{"formula": "BiFeLa₂O₆", "sg": "R3, rhombohedral", "case": "neutral copper at an interstitial site, 30 atoms per supercell", "xc": "r²SCAN", "calculated gap between filled and empty levels [eV]": 0.370}
{"formula": "ZrGe2O6", "sg": "P-31m", "case": "(10-10) surface, 12.7 Å film", "xc": "PBEsol", "ionization potential [eV]": 7.08}
{"formula": "MgO₈Zn₇", "sg": "R3m, rhombohedral", "case": "nickel substituting for zinc (site 4 of 7), 1-in-21 replacement", "xc": "PBEsol", "remark": "doubtful: the moment doesn't fit the electron count, so bands are partly filled on this k-mesh", "calculated widest gap near the Fermi level [eV]": 0.217, "calculated gap between filled and empty levels [eV]": 0.000}
{"formula": "Al₄Ca₂CuPt", "sg": "Pm, monoclinic", "xc": "PBEsol", "volume [Å³ per atom]": 19.0}